Computed values

compound  functional  net change in energy since the start [eV]
Si: silicon with 1 C and 3 O added, and 1 Si removed, structure 8a2c15  Ours   (PBEsol)  -0.15